Simulation summary

Within r2SCAN with half a core hole, an O atom (neighbours Ga at 1.92 Å (which has 5 O), Zn at 1.92 Å (3 O), Zn at 1.97 Å (4 O); 3.32 Å from the defect) at an O vacancy (charge 0; the missing O was bonded to 1 In, 1 Ga and 2 Zn; nearest metals Ga at 1.8 Å, In at 2.3 Å, Zn at 2.5 Å, Zn at 2.5 Å and Zn at 3.2 Å) in InGaZnO4 with an amorphous structure (broadening of 1 eV, energy axis shifted so the ZnO peak matches experiment) (remark: not checked against measurements; a learned potential made the glass) is found to have an O K-edge absorption intensity at the top of peak 1 of 2 (as a cross section) of 1.27 Mb and a peak absorption cross section at the oxygen K edge (2nd peak out of 2) of 0.83 Mb.